Simulation summary

* a free-standing (100) film of 6 cation layers cut from monoclinic (P21/c) ZrO2, with 2 × (O replaced by NH) on each face per 28 Å² cell: PBEsol on r2SCAN+rVV10 geometries (remark: not checked against measurements; sensitive to the arrangement of H) magnitude of the vacuum-level step across the film 0.00 eV
* a free-standing (010) film of 6 cation layers cut from polar orthorhombic (Pca21) Hf0.5Zr0.5O2, polar axis c, Hf and Zr in alternate planes, with 3 H2O taken up on each face per 27 Å² cell: HSE06 on r2SCAN+rVV10 geometries (remark: not checked against measurements; some molecules are loosely bound and turn easily; sensitive to the arrangement of H) magnitude of the vacuum-level step across the film 0.01 eV, change in ionization potential relative to the bare film (from the bulk VBM, averaged over both surfaces) -1.34 eV